Relaxed structures from a DFT study of Bi on Ge's site at the perfect screw dislocation in Ge (Fd-3m)

They can include metastable forms and reference structures, such as a clean host or a free molecule. Learned potentials proposed many of the starting structures, and made any amorphous part.

The defect in the dipole's cell (BiGe575, charge +1), relaxed in r2SCAN:
576
Lattice="21.2816 -19.7002 2.0054 20.7081 19.7002 -2.014 0 0 16.0607" pbc="T T T"
Ge 30.15 10.287 -0.955
Ge 13.866 6.898 -0.658
Ge 27.804 7.041 -0.704
Ge 13.869 9.356 -0.73
Ge 27.823 9.493 -0.728
Ge 16.188 10.19 -0.583
Ge 16.19 12.648 -0.562
Ge 25.483 13.593 -0.593
Ge 18.55 6.128 -0.48
Ge 25.497 6.19 -0.516
Ge 20.862 6.976 -0.458
Ge 20.853 9.435 -0.514
Ge 23.169 10.284 -0.546
Ge 23.165 12.745 -0.511
Ge 18.501 13.497 -0.485
Ge 25.496 3.732 -0.376
Ge 18.482 15.956 -0.37
Ge 23.198 2.879 -0.294
Ge 18.583 3.672 -0.33
Ge 20.788 16.813 -0.335
Ge 20.728 19.268 -0.098
Ge 27.843 -0.428 0.043
Ge 16.449 0.373 -0.026
Ge 40.829 0.392 -0.044
Ge 14.192 -0.479 0.052
Ge 5.845 0.474 0.072
Ge 36.181 3.591 0.055
Bi 32.266 3.829 0.136
Ge 25.737 -3.685 0.42
Ge 14.115 -2.941 0.377
Ge 30.065 0.485 0.371
Ge 5.725 2.921 0.355
Ge 28.053 -2.852 0.566
Ge 8.056 3.67 0.618
Ge 11.835 -3.872 0.674
Ge 8.05 6.148 0.724
Ge 11.82 -6.29 0.761
Ge 30.456 -6.973 0.864
Ge 10.359 9.418 1.004
Ge 9.46 -6.958 1.105
Ge 10.363 6.95 1.087
Ge 31.26 7.187 1.083
Ge 31.303 9.6 1.062
Ge 32.769 -6.165 1.208
Ge 12.694 10.194 1.226
Ge 32.754 -3.679 1.296
Ge 28.94 6.312 1.313
Ge 26.663 10.303 1.327
Ge 7.065 -2.769 1.439
Ge 12.758 2.794 1.404
Ge 15.051 6.1 1.399
Ge 17.364 9.387 1.439
Ge 24.341 9.471 1.449
Ge 26.668 12.769 1.367
Ge 15.004 13.494 1.411
Ge 35.082 -2.913 1.515
Ge 28.736 3.888 1.488
Ge 17.372 6.93 1.5
Ge 24.34 7.011 1.501
Ge 19.678 10.234 1.489
Ge 19.672 12.692 1.517
Ge 21.984 13.54 1.517
Ge 4.752 -3.639 1.557
Ge 15.074 3.639 1.555
Ge 22.029 6.16 1.562
Ge 21.958 15.996 1.641
Ge 10.76 -0.568 1.671
Ge 19.752 2.846 1.716
Ge 26.53 2.906 1.698
Ge 22.052 3.701 1.706
Ge 34.977 -0.44 1.759
Ge 37.312 0.355 1.893
Ge 17.54 -0.46 2.044
Ge 24.358 -0.418 2.02
Ge 2.301 0.434 1.961
Ge 12.976 0.367 1.967
Ge 19.84 0.393 1.995
Ge 26.612 0.436 1.95
Ge 6.984 -0.336 2.101
Ge 20.083 -16.853 2.225
Ge 37.177 2.8 2.169
Ge 22.378 -15.99 2.271
Ge 22.225 -3.715 2.311
Ge 17.596 -2.915 2.283
Ge 22.331 -13.533 2.415
Ge 19.949 -7.014 2.439
Ge 22.263 -6.171 2.45
Ge 15.288 -3.754 2.387
Ge 24.529 -2.863 2.359
Ge 4.56 3.739 2.371
Ge 15.334 -13.65 2.535
Ge 17.659 -12.789 2.454
Ge 24.643 -12.689 2.498
Ge 17.644 -10.321 2.52
Ge 24.635 -10.23 2.538
Ge 19.963 -9.475 2.476
Ge 15.303 -6.208 2.528
Ge 26.951 -6.929 2.62
Ge 10.626 -2.889 2.621
Ge 26.951 -9.386 2.681
Ge 29.296 -3.66 2.699
Ge 12.971 -9.473 2.759
Ge 12.987 -7.026 2.757
Ge 29.289 -6.133 2.812
Ge 9.213 3.008 2.751
Ge 32.23 3.944 2.931
Ge 9.112 0.599 3.038
Ge 30.068 0.627 3.01
Ge 32.461 6.352 3.018
Ge 30.13 10.357 3.127
Ge 33.975 -7.05 3.214
Ge 8.29 -6.113 3.19
Ge 11.553 6.111 3.166
Ge 8.313 -3.642 3.288
Ge 31.606 -2.885 3.336
Ge 11.562 3.641 3.312
Ge 13.864 9.395 3.288
Ge 27.815 9.516 3.333
Ge 29.997 3.045 3.379
Ge 13.874 6.929 3.361
Ge 27.8 7.057 3.374
Ge 16.189 10.209 3.417
Ge 16.18 12.67 3.428
Ge 25.481 13.58 3.413
Ge 36.268 -3.737 3.525
Ge 18.545 6.116 3.534
Ge 25.488 6.208 3.522
Ge 20.852 9.427 3.498
Ge 23.167 10.274 3.47
Ge 23.165 12.734 3.5
Ge 18.496 13.508 3.522
Ge 38.585 -2.916 3.646
Ge 3.552 -2.841 3.621
Ge 16.265 2.811 3.625
Ge 20.857 6.968 3.557
Ge 18.477 15.969 3.635
Ge 18.576 3.659 3.686
Ge 25.443 3.751 3.698
Ge 20.783 16.82 3.674
Ge 23.17 2.883 3.766
Ge 38.538 -0.457 3.864
Ge 27.944 -0.345 3.91
Ge 33.932 0.397 3.905
Ge 40.84 0.396 3.935
Ge 20.711 19.275 3.932
Ge 3.393 -0.398 3.957
Ge 20.995 -0.434 4.038
Ge 16.312 0.366 3.997
Ge 23.274 0.427 4.016
Ge 5.649 0.458 4.048
Ge 13.993 -0.492 4.103
Ge 23.542 -16.814 4.249
Ge 18.813 -16.036 4.22
Ge 18.759 -3.741 4.308
Ge 21.063 -2.889 4.288
Ge 31.742 -0.567 4.307
Ge 36.042 3.653 4.294
Ge 18.833 -13.58 4.437
Ge 21.152 -12.731 4.431
Ge 18.787 -6.198 4.441
Ge 25.734 -3.651 4.432
Ge 14.115 -2.938 4.393
Ge 5.735 2.92 4.367
Ge 25.814 -13.506 4.507
Ge 21.138 -10.27 4.485
Ge 16.477 -9.494 4.546
Ge 23.458 -9.426 4.53
Ge 16.473 -7.034 4.52
Ge 23.448 -6.964 4.483
Ge 33.718 2.82 4.494
Ge 14.143 -12.788 4.629
Ge 25.768 -6.118 4.582
Ge 28.05 -2.786 4.552
Ge 28.133 -12.69 4.687
Ge 14.158 -10.328 4.698
Ge 28.13 -10.234 4.704
Ge 11.78 -3.677 4.654
Ge 8.007 3.859 4.671
Ge 11.775 -6.153 4.77
Ge 8.007 6.277 4.754
Ge 30.464 -6.99 4.886
Ge 30.458 -9.451 4.96
Ge 10.366 9.424 5.019
Ge 10.36 6.964 5.094
Ge 31.292 7.08 5.076
Ge 31.326 9.52 5.069
Ge 9.444 -6.898 5.169
Ge 32.818 -6.295 5.209
Ge 32.824 -3.872 5.276
Ge 28.996 6.195 5.336
Ge 12.694 10.206 5.27
Ge 7.079 -2.815 5.424
Ge 15.05 6.085 5.411
Ge 17.364 9.386 5.44
Ge 26.638 10.333 5.357
Ge 26.646 12.787 5.398
Ge 15.019 13.471 5.429
Ge 35.102 -2.925 5.539
Ge 12.772 2.756 5.451
Ge 28.938 3.716 5.498
Ge 17.37 6.926 5.511
Ge 24.329 7.019 5.531
Ge 24.329 9.477 5.476
Ge 19.68 10.234 5.5
Ge 19.675 12.694 5.521
Ge 21.99 13.544 5.526
Ge 4.761 -3.661 5.559
Ge 15.085 3.619 5.575
Ge 22.02 6.167 5.585
Ge 21.969 16.004 5.645
Ge 9.083 0.549 5.677
Ge 19.733 2.849 5.744
Ge 26.638 2.921 5.695
Ge 22.027 3.709 5.746
Ge 35.182 -0.449 5.822
Ge 37.45 0.371 5.93
Ge 26.809 0.47 5.938
Ge 17.534 -0.464 6.011
Ge 6.866 -0.387 5.964
Ge 24.497 -0.4 6.031
Ge 2.303 0.431 6.019
Ge 19.816 0.394 5.988
Ge 12.86 0.323 6.133
Ge 20.016 -16.85 6.197
Ge 37.264 2.815 6.236
Ge 22.337 -16 6.255
Ge 22.241 -3.699 6.33
Ge 17.586 -2.918 6.29
Ge 22.328 -13.542 6.424
Ge 15.282 -3.764 6.407
Ge 24.551 -2.846 6.385
Ge 4.554 3.737 6.363
Ge 17.656 -12.761 6.472
Ge 24.644 -12.698 6.51
Ge 17.647 -10.301 6.538
Ge 19.967 -9.461 6.495
Ge 19.957 -7.002 6.458
Ge 15.301 -6.22 6.534
Ge 22.273 -6.158 6.468
Ge 15.333 -13.594 6.583
Ge 24.632 -10.24 6.551
Ge 26.947 -6.958 6.626
Ge 9.217 2.872 6.615
Ge 12.972 -9.487 6.741
Ge 26.958 -9.424 6.687
Ge 12.977 -7.028 6.72
Ge 29.267 -3.667 6.68
Ge 32.49 3.651 6.749
Ge 29.271 -6.139 6.817
Ge 10.626 -3.018 6.789
Ge 31.73 -0.612 6.946
Ge 32.521 6.129 6.927
Ge 10.729 -0.609 7.065
Ge 30.151 10.294 7.13
Ge 8.262 -6.093 7.244
Ge 31.622 -3.027 7.207
Ge 11.531 6.104 7.173
Ge 33.976 -7.037 7.278
Ge 11.52 3.631 7.294
Ge 27.81 7.052 7.342
Ge 13.87 9.355 7.296
Ge 27.821 9.501 7.318
Ge 8.271 -3.632 7.355
Ge 13.867 6.898 7.369
Ge 16.192 10.183 7.428
Ge 16.198 12.636 7.434
Ge 25.478 13.598 7.447
Ge 36.293 -3.774 7.525
Ge 30.186 2.896 7.455
Ge 25.505 6.199 7.53
Ge 20.849 9.439 7.52
Ge 23.164 10.289 7.493
Ge 23.16 12.749 7.523
Ge 18.506 13.493 7.534
Ge 3.573 -2.844 7.624
Ge 18.548 6.133 7.554
Ge 20.86 6.98 7.58
Ge 18.493 15.95 7.642
Ge 38.596 -2.924 7.666
Ge 16.275 2.82 7.657
Ge 18.575 3.675 7.714
Ge 25.514 3.742 7.702
Ge 20.797 16.81 7.683
Ge 33.879 0.323 7.813
Ge 23.213 2.886 7.767
Ge 38.562 -0.47 7.917
Ge 20.748 19.265 7.915
Ge 3.537 -0.395 7.974
Ge 20.977 -0.43 8.028
Ge 16.449 0.374 8.007
Ge 23.277 0.428 7.987
Ge 40.841 0.395 7.971
Ge 14.192 -0.479 8.085
Ge 27.85 -0.392 8.056
Ge 5.853 0.469 8.095
Ge 23.53 -16.81 8.241
Ge 18.869 -16.025 8.254
Ge 18.754 -3.734 8.32
Ge 21.06 -2.884 8.299
Ge 30.068 0.554 8.329
Ge 36.094 3.62 8.334
Ge 18.841 -13.57 8.446
Ge 21.156 -12.726 8.44
Ge 25.748 -3.671 8.448
Ge 14.116 -2.942 8.41
Ge 5.734 2.918 8.368
Ge 25.816 -13.507 8.527
Ge 21.143 -10.268 8.498
Ge 23.46 -9.426 8.542
Ge 16.465 -7.035 8.538
Ge 23.45 -6.968 8.498
Ge 18.781 -6.193 8.455
Ge 14.145 -12.775 8.649
Ge 16.473 -9.495 8.567
Ge 25.77 -6.133 8.593
Ge 28.067 -2.825 8.591
Ge 33.785 2.74 8.582
Ge 8.061 3.667 8.639
Ge 14.145 -10.307 8.718
Ge 28.126 -10.218 8.748
Ge 11.836 -3.874 8.709
Ge 28.127 -12.67 8.751
Ge 11.822 -6.293 8.798
Ge 8.05 6.145 8.751
Ge 30.461 -6.98 8.893
Ge 30.463 -9.447 8.974
Ge 31.358 6.947 9.034
Ge 10.359 9.411 9.033
Ge 10.363 6.945 9.116
Ge 31.364 9.421 9.055
Ge 9.463 -6.953 9.172
Ge 32.778 -6.184 9.238
Ge 32.786 -3.708 9.327
Ge 28.995 6.28 9.323
Ge 12.694 10.182 9.257
Ge 12.752 2.793 9.436
Ge 29.02 3.863 9.438
Ge 15.047 6.102 9.43
Ge 26.663 10.301 9.369
Ge 26.665 12.768 9.406
Ge 15.03 13.421 9.428
Ge 35.136 -2.996 9.541
Ge 7.061 -2.768 9.483
Ge 17.365 6.937 9.53
Ge 24.345 7.014 9.541
Ge 17.357 9.395 9.467
Ge 24.339 9.474 9.487
Ge 19.672 10.238 9.521
Ge 19.665 12.695 9.547
Ge 21.976 13.544 9.55
Ge 4.747 -3.636 9.593
Ge 15.065 3.641 9.588
Ge 22.033 6.163 9.599
Ge 10.757 -0.567 9.706
Ge 26.729 2.914 9.691
Ge 21.951 16.001 9.674
Ge 35.062 -0.56 9.779
Ge 19.754 2.849 9.757
Ge 22.059 3.703 9.753
Ge 37.363 0.347 9.927
Ge 2.316 0.433 9.979
Ge 12.974 0.366 9.998
Ge 19.84 0.395 10.03
Ge 26.641 0.448 9.981
Ge 17.54 -0.461 10.077
Ge 24.38 -0.405 10.05
Ge 6.979 -0.335 10.137
Ge 20.092 -16.847 10.202
Ge 37.395 2.807 10.2
Ge 22.385 -15.986 10.264
Ge 22.236 -3.706 10.34
Ge 17.594 -2.918 10.315
Ge 22.331 -13.53 10.437
Ge 15.287 -3.762 10.419
Ge 24.542 -2.852 10.388
Ge 4.576 3.739 10.379
Ge 17.664 -12.771 10.488
Ge 24.643 -12.688 10.523
Ge 19.968 -9.467 10.508
Ge 19.955 -7.007 10.469
Ge 22.269 -6.164 10.48
Ge 15.344 -13.615 10.589
Ge 17.65 -10.31 10.554
Ge 24.637 -10.228 10.565
Ge 26.956 -6.928 10.647
Ge 15.301 -6.22 10.559
Ge 26.953 -9.386 10.708
Ge 29.314 -3.661 10.718
Ge 10.623 -2.89 10.654
Ge 12.985 -9.501 10.786
Ge 12.987 -7.05 10.787
Ge 29.294 -6.135 10.837
Ge 9.204 3.007 10.781
Ge 32.622 3.595 10.874
Ge 30.105 0.584 10.966
Ge 32.576 6.076 10.964
Ge 9.107 0.599 11.073
Ge 30.177 10.247 11.12
Ge 33.98 -7.067 11.247
Ge 8.29 -6.117 11.241
Ge 11.549 6.109 11.197
Ge 8.311 -3.643 11.334
Ge 11.553 3.639 11.344
Ge 13.861 9.392 11.323
Ge 31.635 -2.908 11.353
Ge 30.248 2.977 11.357
Ge 13.87 6.927 11.395
Ge 27.84 7.019 11.387
Ge 27.838 9.481 11.354
Ge 25.474 13.583 11.445
Ge 36.326 -3.842 11.525
Ge 25.519 6.195 11.544
Ge 20.845 9.431 11.53
Ge 16.187 10.201 11.46
Ge 23.16 10.279 11.501
Ge 16.182 12.657 11.478
Ge 23.157 12.738 11.533
Ge 18.539 6.123 11.565
Ge 20.852 6.972 11.586
Ge 18.495 13.502 11.561
Ge 38.613 -2.943 11.669
Ge 3.545 -2.837 11.655
Ge 16.256 2.81 11.655
Ge 18.564 3.663 11.715
Ge 25.553 3.736 11.686
Ge 18.477 15.959 11.677
Ge 20.781 16.817 11.715
Ge 23.242 2.883 11.779
Ge 38.592 -0.486 11.879
Ge 27.982 -0.357 11.926
Ge 34.085 0.228 11.9
Ge 3.388 -0.393 11.99
Ge 16.307 0.364 12.027
Ge 23.291 0.428 12.047
Ge 40.885 0.383 11.957
Ge 20.714 19.271 11.977
Ge 13.989 -0.497 12.134
Ge 21.006 -0.43 12.067
Ge 5.643 0.463 12.082
Ge 23.567 -16.813 12.243
Ge 18.965 -16.027 12.243
Ge 18.764 -3.739 12.338
Ge 21.07 -2.885 12.316
Ge 31.806 -0.575 12.256
Ge 36.315 3.635 12.257
Ge 14.111 -2.945 12.423
Ge 5.722 2.923 12.398
Ge 18.854 -13.572 12.464
Ge 25.816 -13.506 12.532
Ge 21.166 -12.721 12.461
Ge 21.148 -10.262 12.515
Ge 23.454 -6.96 12.512
Ge 18.791 -6.197 12.471
Ge 25.744 -3.651 12.458
Ge 34.14 2.606 12.537
Ge 16.485 -9.496 12.583
Ge 23.466 -9.421 12.559
Ge 16.476 -7.036 12.552
Ge 25.774 -6.117 12.609
Ge 28.064 -2.794 12.573
Ge 14.178 -12.793 12.662
Ge 28.134 -12.692 12.714
Ge 14.169 -10.336 12.738
Ge 28.129 -10.237 12.732
Ge 11.777 -3.69 12.682
Ge 7.998 3.858 12.703
Ge 11.777 -6.169 12.793
Ge 8.003 6.277 12.784
Ge 30.46 -7.001 12.913
Ge 30.456 -9.459 12.988
Ge 31.353 6.899 13.051
Ge 10.356 6.963 13.126
Ge 10.361 9.423 13.052
Ge 31.364 9.395 13.074
Ge 9.467 -6.975 13.181
Ge 32.813 -6.314 13.24
Ge 32.826 -3.897 13.307
Ge 12.689 10.204 13.306
Ge 15.047 6.085 13.443
Ge 29.021 6.155 13.365
Ge 26.647 10.319 13.369
Ge 26.651 12.776 13.416
Ge 35.164 -3.109 13.534
Ge 7.07 -2.805 13.456
Ge 12.764 2.755 13.482
Ge 29.062 3.68 13.466
Ge 17.366 6.928 13.547
Ge 24.335 7.011 13.543
Ge 17.36 9.389 13.485
Ge 24.334 9.471 13.495
Ge 19.677 10.235 13.535
Ge 15.017 13.452 13.49
Ge 4.753 -3.657 13.593
Ge 15.077 3.618 13.606
Ge 22.023 6.164 13.604
Ge 19.671 12.695 13.561
Ge 21.986 13.546 13.562
Ge 9.077 0.551 13.713
Ge 26.72 2.9 13.708
Ge 22.043 3.706 13.742
Ge 21.963 16.005 13.686
Ge 35.3 -0.704 13.772
Ge 19.741 2.848 13.755
Ge 37.497 0.33 13.931
Ge 17.533 -0.466 14.039
Ge 6.858 -0.379 14
Ge 19.816 0.393 14.013
Ge 26.845 0.448 13.964
Ge 24.516 -0.401 14.059
Ge 2.302 0.432 14.06
Ge 20.152 -16.859 14.203
Ge 12.856 0.322 14.161
Ge 37.523 2.804 14.185
Ge 22.428 -15.996 14.273
Ge 17.585 -2.92 14.319
Ge 15.28 -3.768 14.436
Ge 22.247 -3.697 14.358
Ge 24.56 -2.849 14.413
Ge 4.556 3.739 14.41
Ge 22.345 -13.539 14.452
Ge 17.678 -12.76 14.511
Ge 24.654 -12.693 14.539
Ge 19.977 -9.458 14.526
Ge 19.962 -6.999 14.488
Ge 22.278 -6.157 14.497
Ge 15.367 -13.619 14.605
Ge 17.66 -10.299 14.573
Ge 24.638 -10.236 14.58
Ge 15.299 -6.226 14.564
Ge 26.961 -9.423 14.717
Ge 12.973 -7.036 14.75
Ge 26.948 -6.959 14.656
Ge 29.263 -3.673 14.705
Ge 9.207 2.874 14.65
Ge 12.974 -9.497 14.763
Ge 29.27 -6.143 14.845
Ge 10.626 -3.02 14.814
Ge 31.708 -0.601 14.893
Ge 10.726 -0.612 15.093
Ge 34.218 2.472 15.062
Ge 32.501 6.357 15.141
Ge 8.267 -6.111 15.238
Ge 31.61 -3.013 15.221
Ge 11.529 6.104 15.205
Ge 33.969 -7.039 15.317
Ge 11.515 3.632 15.327
Ge 8.272 -3.645 15.366
Ge 36.289 -3.798 15.601
Ge 33.958 0.124 15.626
Ge 38.589 -2.934 15.709
Ge 3.567 -2.841 15.66
Ge 16.279 2.818 15.68
Ge 29.836 2.82 15.662
Ge 38.55 -0.48 15.956
Ge 3.529 -0.393 16.016
Ge 23.276 0.422 16.008
Ge 20.976 -0.433 16.053
Ge 19.056 -16.024 16.25
Ge 23.536 -16.811 16.298
Ge 18.755 -3.733 16.349
Ge 21.061 -2.887 16.326
Ge 18.87 -13.577 16.476
Ge 21.174 -12.721 16.473
Ge 21.151 -10.266 16.529
Ge 23.448 -6.971 16.529
Ge 18.783 -6.192 16.485
Ge 25.816 -13.504 16.561
Ge 16.48 -9.486 16.599
Ge 23.465 -9.427 16.574
Ge 16.467 -7.028 16.569
Ge 25.766 -6.142 16.624
Ge 14.166 -12.751 16.684
Ge 14.146 -10.282 16.748
Ge 28.128 -12.668 16.784
Ge 28.126 -10.215 16.78
Ge 30.462 -9.441 17.007
